Computed values

tetragonal Mg2Rh5NiB2 in P4/mbm, tetragonal, neutral missing nickel atom (VNi), supercell size: 40 atoms
functional: DFT (LDA)
density of electronic states g(E) within roughly 0.4 eV on either side of the Fermi level: 0.717 states/eV per atom
DOS spin polarization near EF: -15.54 %
maximum local spin moment: 0.709 μB

ZrNi6Si4 in P-6m2, Al substituting for Si (6-fold site), 1 in 12
functional: DFT-PBEsol
density of electronic states g(E) within roughly 0.4 eV on either side of the Fermi level: 0.504 states/eV per atom

rhombohedral TiCoSi4 in R-3m, rhombohedral, nickel on the silicon site (NiSi) (6-fold site), substitution level 1/16
functional: DFT-PBEsol
density of electronic states g(E) within roughly 0.4 eV on either side of the Fermi level: 0.449 states/eV per atom

TiNbZn4 in F-43m, neutral Ti-on-Nb antisite, 24-atom cell
functional: DFT (LDA)
density of electronic states g(E) within roughly 0.4 eV on either side of the Fermi level: 1.015 states/eV per atom

tetragonal Ba2Nb5O9 in P4/mmm, tetragonal
functional: DFT-PBEsol
density of electronic states g(E) within roughly 0.4 eV on either side of the Fermi level: 0.202 states/eV per atom

tetragonal VMn2Zn in P4/mmm, tetragonal, neutral vanadium-on-zinc antisite, supercell size: 32 atoms
functional: DFT-PBEsol
remark: doubtful
density of electronic states g(E) within roughly 0.4 eV on either side of the Fermi level: 0.633 states/eV per atom
DOS spin polarization near EF: -44.09 %
total spin moment ms of the cell: 19.34 μB
maximum local spin moment: 1.770 μB

hexagonal Ru5Ir in P-62m, hexagonal, neutral ruthenium-on-iridium antisite (RuIr), supercell size: 36 atoms
functional: HISS
density of electronic states g(E) within roughly 0.4 eV on either side of the Fermi level: 0.620 states/eV per atom

cubic Ni6Zn2C in Fm-3m, cubic, neutral missing zinc atom (VZn), supercell size: 36 atoms
functional: hybrid DFT (HSE06)
density of electronic states g(E) within roughly 0.4 eV on either side of the Fermi level: 0.280 states/eV per atom

trigonal Nb2MoAlC2 in P3m1, trigonal, neutral missing aluminum atom (VAl) (next to 6 Al and 6 Nb), supercell size: 48 atoms
functional: DFT (r2SCAN)
density of electronic states g(E) within roughly 0.4 eV on either side of the Fermi level: 0.426 states/eV per atom

Yb2Au2Pb in P4/mbm, As substituting for Pb, 1 in 6
functional: SG4
density of electronic states g(E) within roughly 0.4 eV on either side of the Fermi level: 0.385 states/eV per atom

cubic Li2RhGa in F-43m, cubic
functional: SCAN+rVV10
density of electronic states g(E) within roughly 0.4 eV on either side of the Fermi level: 0.291 states/eV per atom

CaRhZn in C2/m
functional: hybrid DFT (HSE06)
density of electronic states g(E) within roughly 0.4 eV on either side of the Fermi level: 0.371 states/eV per atom

hexagonal IrAl3 in P6_3/mmc, hexagonal, arsenic on the iridium site (AsIr), 12.5% As doping
functional: DFT (r2SCAN)
density of electronic states g(E) within roughly 0.4 eV on either side of the Fermi level: 0.203 states/eV per atom

monoclinic Au2Cu8Ge in C2/m, monoclinic
functional: hybrid DFT (HSE06)
density of electronic states g(E) within roughly 0.4 eV on either side of the Fermi level: 0.238 states/eV per atom

tetragonal Ti4Ru5Si in P4/mmm, tetragonal
functional: BEEF-vdW
density of electronic states g(E) within roughly 0.4 eV on either side of the Fermi level: 0.282 states/eV per atom

tetragonal U2Ru2Sn in P4/mbm, tetragonal, bismuth on the tin site (BiSn), substitution level 1/6
functional: OFR2
density of electronic states g(E) within roughly 0.4 eV on either side of the Fermi level: 2.095 states/eV per atom

TaIr in Pmma, Pt substituting for Ta (site 2 of 2), 1 in 12
functional: r2SCAN+SOC
density of electronic states g(E) within roughly 0.4 eV on either side of the Fermi level: 0.675 states/eV per atom

rhombohedral Zr6V5BiC2 in R3m, rhombohedral, intermediate pair
functional: r2SCAN+rVV10+SOC
remark: doubtful: the cells may differ in a second way, such as a distortion that only some of them made, so their differences needn't come from the stated change
density of electronic states g(E) within roughly 0.4 eV on either side of the Fermi level: 1.022 states/eV per atom

trigonal Mo3ReS4Se4 in P3m1, trigonal
functional: HSE06+D3(BJ)
density of electronic states g(E) within roughly 0.4 eV on either side of the Fermi level: 0.203 states/eV per atom

cubic TiCo2Ga in Fm-3m, cubic, zirconium on the titanium site (ZrTi), substitution level 1/8
functional: DFT-PBEsol
density of electronic states g(E) within roughly 0.4 eV on either side of the Fermi level: 0.579 states/eV per atom
DOS spin polarization near EF: 38.19 %
total spin moment ms of the cell: 7.899 μB
maximum local spin moment: 0.587 μB

trigonal Pt2Bi3Te in P-3, trigonal
functional: HISS
density of electronic states g(E) within roughly 0.4 eV on either side of the Fermi level: 0.362 states/eV per atom

hexagonal Pt2Sn3 in P6_3/mmc, hexagonal, rhodium on the platinum site (RhPt), 25% Rh doping
functional: vdW-DF-cx
density of electronic states g(E) within roughly 0.4 eV on either side of the Fermi level: 0.350 states/eV per atom

AuSn4Sb3 in Pmn21, neutral Au-on-Sn antisite (site 1 of 3), 32-atom cell
functional: hybrid DFT (HSE06)
density of electronic states g(E) within roughly 0.4 eV on either side of the Fermi level: 0.155 states/eV per atom

Hf2CrN3 in Immm, neutral H interstitial, 30-atom cell
functional: SOGGA11
remark: doubtful
density of electronic states g(E) within roughly 0.4 eV on either side of the Fermi level: 0.396 states/eV per atom
DOS spin polarization near EF: -3.61 %
total spin moment ms of the cell: 7.692 μB
maximum local spin moment: 2.267 μB